PET-MAD-S 1.6 (machine-learned potential) predicts that Sn2GeSi in P-4m2 (at 1.5 GPa) has a lowest optical phonon at the zone centre (negative if imaginary) of 50.66 cm⁻¹. Experimentally, unstrained C (diamond, Fd-3m) has a highest zone-centre phonon of 1332 cm⁻¹ (single crystal, Raman). GFN1-xTB (tight binding) predicts that carbon in R-3m, rhombohedral (-1% biaxial strain in the (0001) plane) (remark: without LO-TO splitting) has a highest zone-center phonon of 1568 cm-1. DFT (PBE) gives CaCu2O2 in I41/amd (+1% biaxial strain in the (001) plane) (remark: doubtful) a mean in-plane stress, positive in tension of 0.763 GPa. vdW-DF-cx predicts that an atomically thin sheet of Mo3Se5Te (remark: doubtful) has an electron affinity of 3.89 eV. DFT-LDA predicts that lithium hydride in Fm-3m, cubic (+1.5% uniaxial strain along [110]) has a calculated smallest direct gap of 2.631 eV. MACE-MPA-0 (machine-learned potential) gives NaBaNbBiO6 in F-43m, cubic a volume of 15.4 Å³/atom. DFT (PBEsol) predicts that Lu2ScAlO6 in I4/m, tetragonal (at 4 GPa) (remark: doubtful) has a hole mass (harmonic mean over directions) of 1.321 m_e. EAM (force field) gives CoNiCu in P3m1, trigonal (-3% uniaxial strain along [1-100], other dimensions held) an energy relative to the unstrained cell of 9.830 meV/atom and a uniaxial stress, positive in tension of -9.736 GPa. DFT (PBE) gives CaNiSi2O6 clinopyroxene (+1% uniaxial strain along [001]) a largest spin moment on one atom of 1.623 μB, an energy relative to the unstrained cell of 0.450 meV/atom and a uniaxial stress, positive in tension of 1.527 GPa. DFT (PBEsol) gives SnSiO4 in P21, monoclinic a shortest distance from Sn to its first shell of neighbours of 1.938 Å and a longest distance from Sn to its first shell of neighbours of 2.181 Å. MACE-MPA-0 (machine-learned potential) gives CSi5 in P-6m2, hexagonal a formation energy of 0.26 eV/atom. DFT (PBE) predicts that PtNi3GeSi3 in Pm (+3% shear strain between [010] and [100]) has a density of states within about 0.2 eV of the Fermi level of 0.337 states/eV per atom, an energy relative to the unstrained cell of 3.960 meV/atom and a shear stress of 3.083 GPa.